Calculations on Ga₂LuAlO₆ (R3, rhombohedral) with MACE-MPA-0 (machine-learned potential) (remark: without LO-TO splitting) yield a highest phonon wavenumber at q = 0 (without LO–TO splitting) of 661 1/cm.